Compound, Symmetry, Case, expt., Functional, Result
LiNi2Sn, Fm-3m, "(331) surface, no spin", -, DFT (r2SCAN), workfunction 3.81 eV
GaHf₆N₄, "Cmcm, no. 63", -, -, DFT (r2SCAN), magnetic moment 0.00 μB/atom
Au₂ZnAl, "Fm3̄m, no. 225", -, -, DFT (r2SCAN), volume per atom 15.8 A^3/atom
NiAs-type FeSb, "P6₃/mmc, no. 194", -, "density 8.05 g/cm³ (hexagonal, X-ray diffraction)", DFT (r2SCAN), volumetric mass density 7.95 g/cc; energy above the convex hull of competing phases 96 meV per atom; cohesive energy per atom 3.50 eV per atom; N(E_F) 0.50 per eV per atom
GdCu₅In, "Pnma, no. 62", -, -, DFT (r2SCAN), volume per atom 15.3 A^3/atom
Hf2Ti2N3, C2/m, -, -, r2SCAN+rVV10, heat of formation -1.82 eV per atom
β-NaFeO2-type MgSnN₂, -, Agᵢ, -, DFT (r2SCAN), excess volume of the cell with one added Ag atom over the pristine cell 22.3 Å^3; change in total magnetization of the cell upon insertion of one Ag atom 0.00 Bohr magnetons
Sm₂As₄O₉, "P1̄, no. 2", -, -, DFT (r2SCAN), volumetric mass density 5.33 g/cc; energy above the convex hull of competing phases -4 meV per atom